Calculated properties

formula & space group & method & result \\
\hline
copper germanide Cu$_{3}$Ge & Fm$\bar{3}$m & r²SCAN & shortest Cu–Cu bond length 2.53 Å; NN Cu–Ge separation 2.53 Å \\
HgAu2O4 & I41/a & r²SCAN & energy offset between the first and second valence bands 0.35 eV \\
Sc-Co-Zn compound Sc$_{8}$CoZn$_{2}$ & C2/m & r²SCAN & mean Sc Bader volume 15.0 Å3; mean Co Bader volume 38.3 Å3; mean Zn Bader volume 34.9 Å3 \\
Ba$_{2}$LaCu$_{2}$CoO$_{7}$ & Pmmm & r2SCAN+U & B/G ratio 1.99; longitudinal speed of sound 5.54 km s⁻¹; transverse speed of sound 3.04 km s⁻¹; mean sound speed 3.39 km s⁻¹; T$_{Debye}$ 420 K; κ$_{ph}$,min 1.1 W m-1 K-1 \\
sodium lanthanum cadmium bromide NaLaCdBr$_{6}$ & P$\bar{3}$1c & r2SCAN+rVV10 & DOS effective mass m$_{d}$* of the conduction band 0.81 m_e; conduction-band effective DOS at 300 K 1.8e+19 per cm³; CB1–CB2 separation 0.03 eV; hole effective mass m$_{h}$* 4.7 m_e; m$_{h}$* (DOS) 8.6 m_e; effective density of states in the valence band at 300 K 6.4e+20 per cm³ \\
Sc$_{3}$SeS$_{3}$ & I4$_{1}$32 & r²SCAN & mean Sc Bader volume 10.5 Å3; mean Se Bader volume 28.1 Å3; mean S Bader volume 29.4 Å3 \\
Y-Zn compound Y$_{3}$Zn$_{8}$ & Immm & r²SCAN & real permittivity ε′ at 633 nm -8.2; imaginary permittivity ε″ at 633 nm 8.2 \\
Lu-Ni-In compound Lu$_{13}$Ni$_{6}$In & R$\bar{3}$m & r²SCAN & N(E$_{F}$) 0.93 per eV per atom \\